DFT results

Formula, Case, Theory, Zero-point vibrational energy (ZPVE) [eV]
gaseous IrO2Cl, name: chlorodioxoiridium, ωB97X-D3(BJ), 0.202
gaseous SnOCl⁺, "singlet, rearranged, cation of: chlorooxotin", ωB97X-D3(BJ), 0.096